DFT results

compound, space group, case, functional, smallest-magnitude principal component of the ⁷Li HFC tensor [MHz], intermediate-magnitude principal value of the ⁷Li hyperfine tensor [MHz], A(⁷Li) principal value (largest in magnitude) [MHz]
β-Ga₂O₃, C2/m, "substitutional Li impurity at the Ga site neighboring a substitutional Sn impurity at the Ga site, charge +1, spin 1, on the Ga site with 4 O at a mean 1.84 Å and the Ga site with 6 O at a mean 2.00 Å, about Cs symmetry, nucleus: Li with 4 O at 1.83 to 1.93 Å, part of the defect, 1.93 Å from the atom with the most spin", HSE06, -0.98, -3.45, -5.99
monoclinic HfO2, P21/c, "La on Hf's site next to interstitial Li, charge +1, spin 1/2, about C1 symmetry, nucleus: Li with 4 O at 1.83 to 2.02 Å and 3 Hf at 2.58 to 2.75 Å, part of the defect, 2.8 Å from the atom with the most spin", HSE06, 1.41, -2.42, -3.58